Calculations on α-diniobium carbide (Pnma, no. 62) with DFT-r2SCAN yield a width of the hyperbolic range of photon energy of 0.00 eV, a chroma C* of 2, a lightness L* of 77, a redness a* of 0.00, a yellowness b* of 2 and a least plasma energy over polarisations of 2.12 eV.